First-principles data

## Sr(OH)2 [Pnma], Ba on Sr's site, in the growth that favours it most
r2SCAN with HSE06 band edges results
formation energy with Fermi level in mid gap: 0.40 eV

## zinc metavanadate (ZnV$_2$O$_6$) [Pbcn, no. 60], v$_\text{V}$, in the growth that favours it most
r2SCAN with HSE06 band edges results
formation energy with Fermi level in mid gap: 5.71 eV

## kesterite Ag2ZnGeS4 [I-4], Sb on Ge's site, in the growth that favours it most
r2SCAN with HSE06 band edges results
formation energy with Fermi level in mid gap: 0.84 eV

## BaS3 [P-421m], Cl on S's site, site 4e at 0.18 0.68 0.48, in the growth that favours it most
r2SCAN+rVV10 with HSE06 band edges results
formation energy with Fermi level in mid gap: 1.03 eV

## Mg$_2$ZnO$_3$ [P$\bar{3}$m1, no. 164], Er$_\text{Zn}$, in the growth that favours it most
r2SCAN with HSE06 band edges results
formation energy with Fermi level in mid gap: 0.26 eV

## CuGa2AsTe2 [I-4m2], Nd on Cu's site, in the growth that favours it most
r2SCAN+rVV10 with HSE06 band edges results
remark: further charges may be stable
formation energy with Fermi level in mid gap: 3.01 eV

## InGaN2 [Pmc21], C on N's site, site 2a at 0 0.18 0.6, in equilibrium with the phases into which the crystal would decompose
r2SCAN with HSE06 band edges results
remark: further charges may be stable
formation energy with Fermi level in mid gap: 3.25 eV

## YPSe$_3$S [P$\bar{1}$, no. 2], F$_\text{S}$, in the growth that favours it most
r2SCAN+rVV10 with HSE06 band edges results
formation energy with Fermi level in mid gap: 1.40 eV

## Ba$_6$SnNb$_4$O$_{18}$ [R$\bar{3}$m, no. 166], Sn$_\text{Ba}$, site 6c at 0 0 0.09, in the growth that favours it most
r2SCAN with HSE06 band edges results
remark: further charges may be stable
formation energy with Fermi level in mid gap: 0.27 eV

## BaW$_2$TeO$_9$ [P2$_1$, no. 4], F$_\text{O}$, site 2a at 0.01 0.14 0.7, in the growth that favours it most
r2SCAN with HSE06 band edges results
formation energy with Fermi level in mid gap: 0.24 eV

## CdAl4Sb4S [R3m], Sb on S's site, in the growth that favours it most
r2SCAN+rVV10 with HSE06 band edges results
formation energy with Fermi level in mid gap: 0.14 eV

## tilasite (CaMg(AsO$_4$)F), Cl$_\text{O}$, site 8f at 0.18 0.44 0.92, in the growth that favours it most
r2SCAN with HSE06 band edges results
formation energy with Fermi level in mid gap: 1.65 eV